First-principles data

Formula & System & Theory & Remark & Reaction enthalpy at 298 K [kJ/mol] \\
\hline
gas-phase reaction MoOF4 + Si(OH)(NH2)3 → MoO(OSi(NH2)3)F3 + HF & second reactant: a molecular model of a silanol on nitride; surface modeled: silicon nitride & PBE0-D3(BJ)//ωB97X-D3(BJ) (ωB97X-V for some structures) & not checked against measurements; the new group bends back onto the metal, which a surface may not allow & -45.4 \\